First-principles data

Compound & Symmetry & Functional & Result \\
\hline
C4H10CuIN2 & C2/m & r2SCAN+rVV10 & N 2p orbital occupancy per atom 3.4; normalized first moment of the occupied N 2p projected density of states about the VBM -6.37 eV; H 1s orbital occupancy per atom 0.6; normalized first moment of the occupied H 1s projected density of states about the VBM -6.66 eV; Cu 3d orbital occupancy per atom 9.8; normalized first moment of the occupied Cu 3d projected density of states about the VBM -1.19 eV \\
orthorhombic Ba$_{3}$As$_{4}$P & Pnma & r2SCAN+rVV10 & P 3p orbital occupancy per atom 3.3; occupied P 3p band center relative to the Fermi level -5.08 eV \\
Y5GaBi2 & Pnma & r2SCAN+rVV10 & Bi 6s orbital occupancy per atom 1.6; occupied Bi 6s band center relative to the Fermi level -11.41 eV; Bi 6p orbital occupancy per atom 3.8; occupied Bi 6p band center relative to the Fermi level -3.02 eV \\
monoclinic K$_{3}$La$_{2}$NpS$_{6}$ & C2/m & r2SCAN+rVV10 & K 3p orbital occupancy per atom 6.0; normalized first moment of the occupied K 3p projected density of states about the VBM -14.01 eV; La 5d orbital occupancy per atom 1.7; La 4f orbital occupancy per atom 0.2; normalized first moment of the occupied La 4f projected density of states about the VBM -2.18 eV; Np 6d orbital occupancy per atom 1.9 \\
Ba2MgPt3Sb4 & P-4m2 & r2SCAN+rVV10 & Ba 5p orbital occupancy per atom 6.0; occupied Ba 5p band center relative to the Fermi level -13.60 eV; Pt 5d orbital occupancy per atom 9.2; occupied Pt 5d band center relative to the Fermi level -3.38 eV; Sb 5s orbital occupancy per atom 1.7; occupied Sb 5s band center relative to the Fermi level -9.72 eV \\
monoclinic Nb$_{2}$S$_{3}$ & C2/m & r2SCAN & Nb 4d orbital occupancy per atom 4.1; occupied Nb 4d band center relative to the Fermi level -3.19 eV; S 3p orbital occupancy per atom 4.4; occupied S 3p band center relative to the Fermi level -4.15 eV \\
tetragonal YCoCuSi$_{2}$ & I$\bar{4}$m2 & r2SCAN & Si 3p orbital occupancy per atom 3.2; occupied Si 3p band center relative to the Fermi level -3.71 eV \\
tetragonal Zr$_{3}$NbRu$_{2}$ & P4/mmm & r2SCAN & Zr 4d orbital occupancy per atom 2.9; occupied Zr 4d band center relative to the Fermi level -2.30 eV; Nb 4d orbital occupancy per atom 4.3; occupied Nb 4d band center relative to the Fermi level -1.50 eV; Ru 4d orbital occupancy per atom 7.4; occupied Ru 4d band center relative to the Fermi level -2.58 eV \\
monoclinic YAu$_{11}$In & C2/m & r2SCAN & In 5p orbital occupancy per atom 2.6; occupied In 5p band center relative to the Fermi level -4.26 eV \\
La5Ag3 & P63/mcm & r2SCAN & La 5d orbital occupancy per atom 2.3; occupied La 5d band center relative to the Fermi level -1.24 eV; La 4f orbital occupancy per atom 0.1; occupied La 4f band center relative to the Fermi level -1.24 eV; Ag 4d orbital occupancy per atom 9.7; occupied Ag 4d band center relative to the Fermi level -5.23 eV \\
cubic AgBi$_{5}$S$_{8}$ & F$\bar{4}$3m & r2SCAN+rVV10 & Ag 4d orbital occupancy per atom 9.8; normalized first moment of the occupied Ag 4d projected density of states about the VBM -2.73 eV; Bi 6s orbital occupancy per atom 2.0; normalized first moment of the occupied Bi 6s projected density of states about the VBM -9.90 eV; Bi 6p orbital occupancy per atom 2.1; S 3p orbital occupancy per atom 4.7 \\
triclinic TlAsClF$_{3}$ & P$\bar{1}$ & r2SCAN & Tl 6s orbital occupancy per atom 2.0; normalized first moment of the occupied Tl 6s projected density of states about the VBM -2.45 eV; Tl 6p orbital occupancy per atom 0.5; normalized first moment of the occupied Tl 6p projected density of states about the VBM -2.23 eV; As 4s orbital occupancy per atom 1.5; normalized first moment of the occupied As 4s projected density of states about the VBM -7.46 eV \\
tetragonal RaTe$_{2}$ & I4/mcm & r2SCAN+rVV10 & Te 5s orbital occupancy per atom 1.9; normalized first moment of the occupied Te 5s projected density of states about the VBM -10.87 eV; Te 5p orbital occupancy per atom 4.8; normalized first moment of the occupied Te 5p projected density of states about the VBM -2.34 eV \\
tetragonal Ta$_{5}$Ni$_{4}$As$_{4}$ & I4/m & r2SCAN & Ta 5d orbital occupancy per atom 4.2; occupied Ta 5d band center relative to the Fermi level -3.16 eV; Ni 3d orbital occupancy per atom 8.9; occupied Ni 3d band center relative to the Fermi level -2.22 eV; As 4s orbital occupancy per atom 1.4; occupied As 4s band center relative to the Fermi level -13.39 eV \\
monoclinic KCu$_{2}$H$_{3}$P$_{2}$O$_{8}$F$_{2}$ & C2/m & r2SCAN+U & K 3p orbital occupancy per atom 6.0; normalized first moment of the occupied K 3p projected density of states about the VBM -11.16 eV; Cu 3d orbital occupancy per atom 9.2; normalized first moment of the occupied Cu 3d projected density of states about the VBM -3.18 eV; H 1s orbital occupancy per atom 0.3; normalized first moment of the occupied H 1s projected density of states about the VBM -7.21 eV \\
hexagonal Ag$_{2}$Nb$_{2}$(P$_{2}$O$_{7}$)$_{3}$ & P6$_{3}$/m & r2SCAN & Ag 4d orbital occupancy per atom 9.9; normalized first moment of the occupied Ag 4d projected density of states about the VBM -0.63 eV; Nb 4d orbital occupancy per atom 2.4; normalized first moment of the occupied Nb 4d projected density of states about the VBM -6.54 eV; P 3p orbital occupancy per atom 1.0; normalized first moment of the occupied P 3p projected density of states about the VBM -6.89 eV \\